According to HSE06 with spin-orbit coupling where it matters, over all directions, RaGe2O5 (space group Cmce) has an effective mass of electrons of 0.31 m0.
At the r²SCAN+U+rVV10, without spin-orbit coupling, over all directions level, NdCrO3 (space group Pnma) shows an effective mass of electrons of 1.13 m0.
At the r2SCAN meta-GGA level, CsInP2S7 (space group C2) shows an effective mass of electrons of 2.11 m0.
At the r²SCAN+rVV10, without spin-orbit coupling, over all directions level, ZnZrNb2O8 (space group P2) shows an effective mass of electrons of 2.58 m0.
At the HSE06 with spin-orbit coupling where it matters, over all directions level, Y3AlO6 (space group Cmc2_1) shows an effective mass of electrons of 0.58 m0.
According to HSE06 with spin-orbit coupling where it matters, over all directions, wurtsalt ZnZrN2 (space group P3m1) (carriers: electrons) has an effective mass of electrons of 1.13 m0.
According to r²SCAN, without spin-orbit coupling, over all directions, Ag8Ge4TeSe4S7 (space group P1) has an effective mass of electrons of 0.16 m0.
According to r²SCAN+rVV10, InNbO4 (space group P2/c) has an effective mass of electrons of 1.69 m0.